Computed values

formula  symmetry  theory  remark  result  lab value
C12H18N2S4  P21/c  r2SCAN with spin–orbit coupling  -  valence spin splitting 0.00 meV; valence spin splitting coefficient α 0.00 eV Å; conduction spin splitting 0.00 meV; conduction spin splitting coefficient α 0.00 eV Å  -
CsRuH2Cl8  C2/m  HSE  -  calculated band gap 1.72 eV  -
As3 S1 Y4  I4/mmm  r²SCAN  -  interband ε2 (0.5 eV) 6.0; interband ε2 (0.75 eV) 1.6; interband ε2 (1 eV) 0.67; interband ε2 (1.25 eV) 0.42; interband ε2 (1.5 eV) 1.1; interband ε2 (2 eV) 4.9  -
Tl2(OH)Br  P21/m  r2SCAN+rVV10  -  mean electron mass 0.31 electron masses  -
Ni3 Te4  C2/m  HSE  -  calculated band gap 0.00 eV  -
Np1 S4 Tl4  C2/m  r2SCAN+rVV10  -  energy of formation -0.96 eV per atom  -
Au1 Rh2 Zr3  P4/mmm  r²SCAN  -  interband ε2 (3 eV) 8.9; interband ε2 (5 eV) 11  -
N1 Pd1 Zr3  Cmcm  r²SCAN  metallic, and in good metals electrons carry most of the heat  bulk over shear modulus 2.17; longitudinal sound speed 5.86 km/s; transverse sound speed 3.13 km/s; mean sound speed 3.50 km/s; Debye temperature 404 K; minimum lattice thermal conductivity 1.0 W/(m K)  -
Cu1 La1 Se3 Sn1  Cmcm  r2SCAN+rVV10  -  electron mass (along a) 0.42 m_e; electron mass (along c) 1.9 m_e; electron mass (along b) 2.0 m_e  -
C2 Ca1 Cu1 O6  P-1  r²SCAN  -  net moment 0.10 μB per atom  -
Bi1 Ni4 Sb12  Im-3  r²SCAN  -  electrons per atom (filled shells, Sb 5s) 1.8; band centre from the Fermi level (filled shells, Sb 5s) -9.50 eV; electrons per atom (filled shells, Sb 5p) 3.3; band centre from the Fermi level (filled shells, Sb 5p) -3.50 eV  -
Ca1 Co1 H6 Rb1  F-43m  r2SCAN shifted to the HSE06 gap  -  refractive index at long wavelengths 1.81; electronic permittivity 3.27; refractive index at 589 nm 1.84; Abbe number 33; onset of direct absorption at 1 per μm 4.49 eV; calculated onset above band gap 0.21 eV  -
B4 Mn1 V1 W2  Pmm2  r²SCAN  -  site moments (Mn) 2.57 μB  -
CoRuF6  R-3  HSE  -  calculated least direct gap 2.42 eV  -
BaTiO3  C2/c  r²SCAN  -  calculated band gap 4.59 eV  BaTiO3 (P4mm): band gap 3.25 eV
Bi2 In1 O7 Ta1  Imma  r²SCAN  -  electrons per atom (filled shells, Bi 6s) 1.8; band centre from the valence band top (filled shells, Bi 6s) -8.38 eV; electrons per atom (filled shells, Bi 6p) 1.2; band centre from the valence band top (filled shells, Bi 6p) -3.81 eV; electrons per atom (filled shells, In 5s) 0.5; band centre from the valence band top (filled shells, In 5s) -4.91 eV  -